First-principles data

At the r2SCAN meta-GGA level, the Ga_Al–H_i complex in alpha-aluminum(III) oxide (R-3c) (charge -1, atom: Al with 1 H at 1.75 Å and 6 O at 1.87 to 2.09 Å, 1.8 Å from the defect) shows a Bader charge of Al (ground state) of 2.52 e and a change in the Bader charge of Al (from the perfect crystal) of 0.00 e.
According to r2SCAN meta-GGA, the Sb_N defect in wurtzite aluminium nitride (P6_3mc) (charge 0, atom: Al with 3 N at 1.87 Å and 1 Sb at 2.36 Å, 2.4 Å from the defect) has a Bader charge of Al (ground state) of 2.32 e and a change in the Bader charge of Al (from the perfect crystal) of -0.08 e.